We ran HSE03 on Co₃Al₄ in R-3m and found that its calculated bandgap is 0.00 eV.
We ran SevenNet-0 (machine-learned potential) on TiVFeCo in F-43m and found that its V/N is 12.7 Å³ per atom.
We ran r²SCAN on Va(La)× in La₂Zn₄SnGe₃ in P-4m2 (30-atom host supercell) and found that its average outward breathing displacement of the defect's nearest neighbours is -0.044 angstrom and its largest displacement magnitude among host-lattice atoms is 0.182 angstrom.
When Zr4Ag3 in I4/mmm is calculated with GGA-PBEsol (remark: without LO-TO splitting), the highest phonon wavenumber at q = 0 (without LO–TO splitting) is 213 cm⁻¹.